Computed values

* Bi₂FeGaO₆ in P1, No. 1: r²SCAN+U mean atomic volume 13.3 A^3/atom
* SrNiN in Pnma, No. 62: r²SCAN mean atomic volume 17.4 A^3/atom
* MoZn₂Ga in P4/mmm, No. 123: r²SCAN mean atomic volume 14.3 A^3/atom
* 1T-HfSe2 in P-3m1: r²SCAN+rVV10 mean atomic volume 25.2 A^3/atom